## La2Pd4CuGe3 [P-4m2]
r2SCAN results
wavelength of the reflectance dip: 550 nm
reflectance at the dip minimum: 45 %

## La3AsTe2 [Immm]
r2SCAN+rVV10 results
wavelength of the reflectance dip: 750 nm
reflectance at the dip minimum: 10 %

## LaNiIrAs2 [P4/nmm]
r2SCAN results
wavelength of the reflectance dip: 530 nm
reflectance at the dip minimum: 35 %

## Y6ScSe8 [Fm-3m]
r2SCAN+rVV10 results
wavelength of the reflectance dip: 500 nm
reflectance at the dip minimum: 7 %